First-principles data

Q: What does rev-vdW-DF2 give for SiHCl3 on the CO-modified Mo3Si(110) slab (silicon termination, initial CO surface density 3.0 per nm²) (slab area 1.35 × 10⁻¹⁴ cm² per cell)?
A: The shortest interfacial H–Mo bond, adsorbate H to surface Mo is 2.04 angstrom, the maximum Cl–Si bond distance in the adsorbate is 2.04 angstrom and the intra-adsorbate Si–H bond length is 1.50 angstrom.